PET-MAD-S 1.6 (machine-learned potential) run on SrIrCd4 (space group Pmma), (001) plane strained biaxially by +3% finished: strain-induced change in total energy = 8.724 meV per atom, average in-plane stress (tensile positive) = 1.867 GPa
SevenNet-l3i5 (machine-learned potential) run on MgCdZnO3 (space group Cm), -1.5% biaxial strain in the (001) plane finished: strain-induced change in total energy = 2.680 meV per atom, average in-plane stress (tensile positive) = -2.103 GPa
PBEsol run on ordered Si0.5Sn0.5 (space group R-3m), (11-20) plane strained biaxially by +2% finished: strain-induced change in total energy = 8.555 meV per atom, average in-plane stress (tensile positive) = 2.470 GPa
SCAN run on KBiHf2O6 (space group Pmm2), uniaxial strain ∥ [010]: -1.5% finished: strain-induced change in total energy = 2.247 meV per atom, uniaxial tensile stress (negative in compression) = -3.288 GPa
LDA (VWN) run on Ti2CN (space group P4/mmm), (001) in-plane biaxial strain of +3%, no out-of-plane cell relaxation (remark: doubtful: it includes the strain energy of another functional's geometry) finished: strain-induced change in total energy = 59.95 meV per atom
PET-OMat-S (machine-learned potential) run on HfZr5N6 (space group Pmmm), sheared by +3.6% between the [010] and [100] axes finished: strain-induced change in total energy = 4.958 meV per atom, stress in shear = 3.712 GPa
PBE run on beta-Li3PO4 (space group Pmn2_1), (100) plane strained biaxially by +1.5% finished: strain-induced change in total energy = 1.462 meV per atom, average in-plane stress (tensile positive) = 1.957 GPa
PET-OMat-S (machine-learned potential) run on Al3SbAs2 (space group P3m1), sheared by +2.25% between the [11-20] and [1-100] axes finished: strain-induced change in total energy = 1.528 meV per atom, stress in shear = 0.841 GPa
r2SCAN+rVV10 run on GaAlPSb (space group P3m1), +3% biaxial strain in the (0001) plane finished: strain-induced change in total energy = 18.55 meV per atom, average in-plane stress (tensile positive) = 3.897 GPa
SevenNet-l3i5 (machine-learned potential) run on 2H-GaSb, uniaxial strain ∥ [11-20]: -1.2% finished: strain-induced change in total energy = 0.595 meV per atom, uniaxial tensile stress (negative in compression) = -0.528 GPa
PET-MAD-S 1.6 (machine-learned potential) run on ZrHfMo4N6 (space group P-3m1), uniaxial strain ∥ [0001]: -2% finished: strain-induced change in total energy = 5.912 meV per atom, uniaxial tensile stress (negative in compression) = -8.591 GPa
PBEsol run on MoSnSi (space group P3_212), (0001) plane strained biaxially by -1% finished: strain-induced change in total energy = 3.257 meV per atom, average in-plane stress (tensile positive) = -3.297 GPa
PBEsol run on cubic CsPbF3, uniaxial strain ∥ [001]: +1% finished: strain-induced change in total energy = 0.387 meV per atom, uniaxial tensile stress (negative in compression) = 0.819 GPa
PET-OMat-S (machine-learned potential) run on Sr2MnS4 (space group I4/mmm), +2.4% biaxial strain in the (001) plane finished: strain-induced change in total energy = 6.871 meV per atom, average in-plane stress (tensile positive) = 1.941 GPa
rigid-ion Morse (force field) run on ordered Mg0.5Zn0.5O (space group P-4m2), (001) plane strained biaxially by -1.5% finished: strain-induced change in total energy = 1.266 meV per atom, average in-plane stress (tensile positive) = -1.186 GPa
Stillinger-Weber (force field) run on CdZn5S6 (space group R3m), +1% uniaxial strain along [0001] finished: strain-induced change in total energy = 0.518 meV per atom, uniaxial tensile stress (negative in compression) = 0.787 GPa
rigid-ion Morse (force field) run on ordered Ge0.25Si0.75O2 (space group C2/m), (100) plane strained biaxially by -0.5% finished: strain-induced change in total energy = 0.815 meV per atom, average in-plane stress (tensile positive) = -3.046 GPa
PET-MAD-S 1.6 (machine-learned potential) run on Ge2Sb2Te5 (space group Cm), uniaxial strain ∥ [001]: -1.5% finished: strain-induced change in total energy = 1.411 meV per atom, uniaxial tensile stress (negative in compression) = -0.925 GPa
MACE-MPA-0 (machine-learned potential) run on BaAg2S2 (space group P-3m1), (10-10) plane strained biaxially by -1.5% finished: strain-induced change in total energy = 3.093 meV per atom, average in-plane stress (tensile positive) = -1.345 GPa
GFN1-xTB (tight binding) run on InAl2As3 (space group P3m1), uniaxial strain ∥ [0001]: +0.8% finished: strain-induced change in total energy = 0.338 meV per atom, uniaxial tensile stress (negative in compression) = 0.552 GPa
SevenNet-0 (machine-learned potential) run on B2 CsCl, (111) in-plane biaxial strain of +1%, no out-of-plane cell relaxation finished: strain-induced change in total energy = 0.649 meV per atom, average in-plane stress (tensile positive) = 0.270 GPa
MACE-MPA-0 (machine-learned potential) run on In2GaAlO6 (space group Cm), -1.2% uniaxial strain along [100] finished: strain-induced change in total energy = 0.508 meV per atom, uniaxial tensile stress (negative in compression) = -1.129 GPa
MACE-MPA-0 (machine-learned potential) run on TaNbCN (space group P4/mmm), (001) in-plane biaxial strain of +2.4%, no out-of-plane cell relaxation finished: strain-induced change in total energy = 32.01 meV per atom, average in-plane stress (tensile positive) = 17.77 GPa
rigid-ion Morse (force field) run on B4 MgO, uniaxial strain ∥ [0001]: +1.6% finished: strain-induced change in total energy = 0.410 meV per atom, uniaxial tensile stress (negative in compression) = 0.758 GPa
PET-OMat-S (machine-learned potential) run on HfGe2NbO8 (space group C222), uniaxial strain ∥ [010]: +2.4% finished: strain-induced change in total energy = 3.445 meV per atom, uniaxial tensile stress (negative in compression) = 3.535 GPa
MACE-MPA-0 (machine-learned potential) run on CuIn2Al3O8 (space group Cm), (001) plane strained biaxially by -0.5% finished: strain-induced change in total energy = 0.404 meV per atom, average in-plane stress (tensile positive) = -1.135 GPa
PET-OMat-S (machine-learned potential) run on rutile-type NiF2, uniaxial strain ∥ [110]: +1.6% finished: strain-induced change in total energy = 1.583 meV per atom, uniaxial tensile stress (negative in compression) = 2.703 GPa
PBE run on cubic AlN (space group F-43m), (110) plane strained biaxially by -1.6% finished: strain-induced change in total energy = 7.825 meV per atom, average in-plane stress (tensile positive) = -7.333 GPa
PBEsol run on ScTaPd6 (space group P4/mmm), uniaxial strain ∥ [110]: -1.5% finished: strain-induced change in total energy = 3.001 meV per atom, uniaxial tensile stress (negative in compression) = -4.399 GPa
MACE-MPA-0+D3(BJ) (machine-learned potential) run on LiInSn2O6 (space group Pmm2), (001) plane strained biaxially by -1.5% finished: strain-induced change in total energy = 4.070 meV per atom, average in-plane stress (tensile positive) = -3.179 GPa
MACE-MPA-0 (machine-learned potential) run on tetragonal CuMnAs (space group P4/nmm), -1.5% biaxial strain in the (001) plane finished: strain-induced change in total energy = 1.464 meV per atom, average in-plane stress (tensile positive) = -1.123 GPa
r2SCAN+rVV10 run on zircon-type ThGeO4, -3% strain along the [100] axis, no transverse cell relaxation finished: strain-induced change in total energy = 13.41 meV per atom, uniaxial tensile stress (negative in compression) = -10.44 GPa